Simulation summary

Formula	Symmetry	Case	Functional	Remark	Result
gas-phase silyl group transfer between CuI and Si2H6 producing Cu(SiH3) and SiH3I	-	-	CCSD(T)//ωB97X-D3(BJ)	not checked against measurements	enthalpy change of the reaction at 298 K 30.5 kJ/mol
AlCl3 adsorbed on H-terminated Si(110), with one H on each top Si atom	-	coverage 0.80 per nm², intact	CCSD(T)-corrected RPA+rSE//r2SCAN+rVV10	not checked against measurements; counts from the monomer, though the vapour can be largely dimers	E_ads (negative for stable adsorption) -0.60 eV
pseudomorphic Mo/ML-MoS2, where ML denotes a single layer of MoS2	-	3 monolayers	r2SCAN+rVV10	-	work function Φ 4.20 eV; nearest-neighbor distance from the first layer to substrate S 2.38 Å; net atomic charge from Bader analysis, per first-layer atom 0.44 e; absolute Hirshfeld spin moment per atom of the top layer 0.00 μ_B; top-layer d-band center, ε_d − E_F 0.09 eV
alpha-Al2O3	R-3c	vacancy of O next to a vacancy of O, charge -1, spin 1/2, about Ci symmetry, nucleus: O with 4 Al at 1.86 to 1.96 Å, 3.84 Å from the atom with the most spin, mean of 2 alike	HSE06	-	isotropic hyperfine parameter a for ¹⁷O -14.9 MHz; electron–nuclear dipolar coupling constant T for ¹⁷O (A∥ = A_iso + 2T) -1.18 MHz; ¹⁷O quadrupole coupling constant 2.41 MHz; EFG asymmetry (V_xx − V_yy)/V_zz 0.34; ∫(ρ↑ − ρ↓) dV over the atom's Voronoi cell 0.009 electrons; s contribution to the site's PAW-sphere spin magnetisation 0.002 electrons
amorphous Si3N4 with 4.3 NH2 and 4.3 NH per nm²	-	etch step (*N)3Si(NH2) + HF(g) → (*N)3SiF + NH3(g) (HF replacing NH2), at the Si that starts bonded to N at 1.72, N at 1.75, N at 1.77 and N at 1.77 Å, whose 1.72 Å bond breaks, 1.16 nm² cell	transition-state theory on HSE06-D3(BJ)//r2SCAN+rVV10 with a CCSD(T) cluster correction	r2SCAN+rVV10 missed its lab check on barriers; its edge-sharing tetrahedra may be unusually reactive; one patch of a glass that a learned potential made; one site of one small amorphous model; the surface is metastable, as it has a lower form	base-10 logarithm of the reaction rate in s⁻¹ per unoccupied site, starting from the gaseous reactant at 1 Torr and 250 °C -1.7; base-10 logarithm of the reaction rate in s⁻¹ per unoccupied site, starting from the gaseous reactant at 1 Torr and 600 °C -0.2; log₁₀[k(25 °C)/s⁻¹] for reaction from the adsorbed complex -7.5; log₁₀[k(250 °C)/s⁻¹] for reaction from the adsorbed complex 1.0; log₁₀[k(600 °C)/s⁻¹] for reaction from the adsorbed complex 5.4
α-cristobalite SiO2(101) surface with 4.9 single silanol groups per nm²	-	O atom (in Cl2HMoO2; bonded to H and Mo; donating an H bond to O) of the adsorbed product of the step O-MoOCl3* + H2O → O-MoOCl2(OH)* + HCl (earlier: MoOCl4 binds at O-H and loses Cl as HCl), coverage 0.61 per nm²	r2SCAN on r2SCAN+rVV10 geometries	the product may have lower forms	ground-state Bader charge of O -1.07 e; net Bader charge of the core-ionized oxygen atom, core-hole charge included -0.73 e; change in adsorbate Bader electron population from the ground state to the core-hole state (overestimates electron transfer) 0.22
reaction Co(CH3N(CH2)CH2CH2N(CH3)CH3)* → Co* + CH3N(CH2)CH2CH2N(CH3)CH3* on Al/Co-terminated CoAl(110)	-	-	r2SCAN+rVV10//rev-vdW-DF2	this method puts whole depositions too far uphill; the energy of spin polarization is rev-vdW-DF2's; the program warned about an electronic state; the slab's lower magnetic state isn't used	reaction energy with each species adsorbed separately 0.73 eV
monoclinic Ga2O3	-	sulfur incorporated on the oxygen sublattice, threefold (two octahedral Ga neighbors) O site, neutral, 1e20 defects/cm³	PBEsol (partly with r2SCAN force constants) + T-matrix and Boltzmann transport	the same calculation in r2SCAN missed its lab check	avg. phonon-defect scattering rate (ΔM only, f = 1.5 THz) 0.024 ns⁻¹; avg. phonon-defect scattering rate (ΔM only, f = 2 THz) 0.090 ns⁻¹; avg. phonon-defect scattering rate (ΔM only, f = 3 THz) 0.36 ns⁻¹; avg. phonon-defect scattering rate (ΔM only, f = 4 THz) 4.3 ns⁻¹; avg. phonon-defect scattering rate (ΔM only, f = 6 THz) 14 ns⁻¹